Computed values

| Compound | Space group | System | Method | Remark | Energy of substitution [eV] |
|---|---|---|---|---|---|
| W₂TiSi₂C₅ | R3m, No. 160 | In replacing Si (site 2 of 2), 1 in 8 | PET-OMat-S (machine-learned potential) | - | 2.33 |
| chalcopyrite ZnSnAs₂ | - | Au replacing Zn, 1 in 8 | optB88-vdW | doubtful: it includes the strain energy of another functional's geometry | 1.02 |
| LaNi₂In | P6₃/mmc, No. 194 | Y replacing La, 1 in 8 | DFT-r2SCAN | - | -0.01 |
| monoclinic WP₂ | - | N replacing P (6-fold site), 1 in 24 | DFT-r2SCAN | - | 1.74 |
| rhombohedral perovskite LaAlO₃ | - | Ga replacing Al, 1 in 8 | r2SCAN+D3(BJ) | - | 3.39 |
| La₂Rh₄ZnGe₃ | C222, No. 21 | Si replacing Ge (4-fold site), 1 in 9 | rev-vdW-DF2 | doubtful: it includes the strain energy of another functional's geometry | -0.34 |
| TiPtO₄ | I4₁md, No. 109 | F replacing O (next to 2 Pt and 1 Ti), 1 in 24 | r2SCAN+D3(BJ)-ATM | - | 0.00 |
| Ga₄NP₂As | Cm, No. 8 | Si replacing N, 1 in 4 | PBEsol+D3(BJ) | doubtful: it includes the strain energy of another functional's geometry | 1.28 |
| beta-AgGaO₂ | - | Ge replacing Ga, 1 in 8 | PET-OMat-S+D3(BJ) (machine-learned potential) | - | 0.52 |
| 6R-TaSe₂ | - | W replacing Ta (site 1 of 2), 1 in 8 | rVV10 | - | 1.58 |
| MoSi2-type Ti₂Pd | I4/mmm, No. 139 | Y replacing Pd, 1 in 9 | r2SCAN+SOC | doubtful: it includes the strain energy of another functional's geometry | 3.17 |
| Sr₆In₂NF | Fm3̄m, No. 225 | Sn replacing In, 1 in 8 | r2SCAN+SOC | doubtful: it includes the strain energy of another functional's geometry | -1.04 |